First-principles data

SOGGA11 run on InSbSeTe₂ in R3̄m, R-3m order with 0% unlike pairs (remark: doubtful: it includes the strain energy of another functional's geometry) finished: energy relative to the R-3m order with 33% unlike pairs = 14.10 meV/atom